First-principles data

Task: estimate the r2SCAN+SOC result for intermetallic ScPb (space group #63).
Answer: volume 25.0 Å³/atom

Q: What does DFT-LDA give for Nb₃SSe₇W (space group #156) (remark: doubtful: it includes the strain energy of another functional's geometry)?
A: The formation energy is -0.85 eV/atom.

Task: estimate the BLYP result for Hf₂NbC₃ (hafnium niobium carbide) (space group #164).
Answer: volume 12.6 Å³/atom

Q: What does r²SCAN give for intermetallic MgZr₄Ag (space group #123) (lattice fixed to that of MgZr₄Cu)?
A: The mean distance to the nearest neighbour is 3.048 Å and the mean distance from the Ag site to its 12 nearest neighbours is 3.039 Å.

Task: estimate the HSE result for LaCuS₂ (lanthanum copper sulfide) (space group #156) (+1.5% shear, axes [0001] and [11̄00]).
Answer: calculated band gap 2.67 eV

Q: What does TM give for O₈SiTiZr₂ (space group #44)?
A: The calculated band gap is 2.50 eV.

Q: What does GGA-PBEsol give for intermetallic Ag₄AuSn (space group #5) (uniaxial strain ε = -3.6% along [001]) (remark: doubtful)?
A: The energy relative to the unstrained cell is 6.878 meV/atom.

Q: What does PET-MAD-S 1.6 (machine-learned potential) give for Al₂NP (space group #31) (-1% (001) biaxial strain)?
A: The mean lattice thermal conductivity at 300 K is 39.73 W/(m K) and the mean lattice thermal conductivity at 300 K with a single isotope of each element is 39.74 W/(m K).

Task: estimate the HSE result for intermetallic Ba₃Li₂Zn (space group #123).
Answer: bulk modulus 12 GPa

Task: estimate the HSE result for YZrAs₂ (yttrium zirconium arsenide) (space group #12).
Answer: density of states within about 0.4 eV of the Fermi level 0.348 states/eV per atom

Q: What does HSE give for CaNbB₄ (calcium niobium boride) (space group #191)?
A: The elastic constant C33 is 379.6 GPa, the elastic constant C44 is 171.1 GPa, the Poisson's ratio (Hill average) is 0.126, the longitudinal speed of sound in a polycrystal is 9.846 km/s, the transverse speed of sound in a polycrystal is 6.440 km/s and the elastic Debye temperature is 963.9 K.

Task: estimate the vdW-DF3-opt1 result for intermetallic Pd₂Cd₅Cu (space group #65).
Answer: formation energy -0.19 eV/atom

Task: estimate the evGW0@r2SCAN result for half-Heusler GePtTi (space group #216) (P = 3 GPa).
Answer: calculated smallest direct gap 2.368 eV

Task: estimate the HSE result for ScCuSi (scandium copper silicide) (space group #194) (+1.6% (0001) biaxial strain).
Answer: lowest optical phonon at the zone centre (negative if imaginary) -167.3 cm⁻¹

Task: estimate the optB88-vdW result for 4Hb-tantalum disulphide (+1% (0001) biaxial strain).
Answer: density of states within about 0.4 eV of the Fermi level 0.568 states/eV per atom, energy relative to the unstrained cell 2.776 meV/atom and mean in-plane stress, positive in tension 2.219 GPa

Task: estimate the r²SCAN result for AlAsGa₂InP₃ (space group #8).
Answer: highest zone-centre vibration of the computed cell 439.1 cm⁻¹ and energy of mixing from In2Ga2P3As and Al2Ga2P3As in the Fmm2 structure -1.527 meV/atom

Task: estimate the GGA-PBEsol result for intermetallic Hf₂Sn (space group #140).
Answer: resistivity times mean free path, ρλ (in the basal plane) 32.01 10⁻¹⁶ Ω m², resistivity times mean free path, ρλ (along c) 12.63 10⁻¹⁶ Ω m², Poisson's ratio (Hill average) 0.274, longitudinal speed of sound in a polycrystal 4.152 km/s, transverse speed of sound in a polycrystal 2.317 km/s and elastic Debye temperature 275.8 K

Task: estimate the SevenNet-0 (machine-learned potential) result for GeHg₂P₄Sn (space group #82).
Answer: shear modulus (Hill average) 19.26 GPa, Young's modulus (Hill average) 52.33 GPa, elastic constant C11 84.74 GPa, elastic constant C12 50.30 GPa, elastic constant C13 51.19 GPa and elastic constant C33 79.56 GPa

Q: What does r2SCAN+D3(BJ) give for SnWMoS₆ (tin tungsten molybdenum sulfide) (space group #8) (remark: doubtful)?
A: The electron effective mass is 1.04 m_e.

Q: What does MACE-MPA-0 (machine-learned potential) give for Br₅Cs₂MoO (space group #107)?
A: The volume is 36.2 Å³/atom.

Q: What does HSE give for Ti3ZnAl3Si2 (space group P-62m)?
A: The calculated band gap is 0.00 eV.

Q: What does DD-RSH-CAM give for InGa₂AlO₆ (indium gallium aluminum oxide) (space group #148) ((0001)-plane biaxial strain: +1.5%, cell clamped out of plane)?
A: The calculated band gap is 5.58 eV.

Q: What does GGA-PBEsol give for MoSnO₄ (molybdenum tin oxide) (space group #198) (+3% (001) biaxial strain)?
A: The static dielectric constant is 19.8.

Q: What does Hartree-Fock give for CsK₂InCl₆ (cesium potassium indium chloride) (space group #148)?
A: The elastic constant C44 is 5.90 GPa, the highest zone-centre vibration of the computed cell is 276.3 cm⁻¹, the energy of mixing from K3InCl6 and Cs3InCl6 in the R-3 structure is 11.18 meV/atom, the Poisson's ratio (Hill average) is 0.300, the longitudinal speed of sound in a polycrystal is 3.000 km/s and the transverse speed of sound in a polycrystal is 1.602 km/s.